DFT results

compound; theory; remark; log10(k_rev/s⁻¹) at 300 °C, per site at unit coverages; log10 of the reactive sticking probability at 300 °C
dissociation of adsorbed Si3H8 into adsorbed SiH3SiH2SiH2 and adsorbed H on the Si-terminated (021) surface of C49-TiSi2 (indexed with a < c < b); harmonic transition-state theory on RPBE//rev-vdW-DF2; the barrier may be too low, as DFT didn't follow the whole path; 5.8; -9.1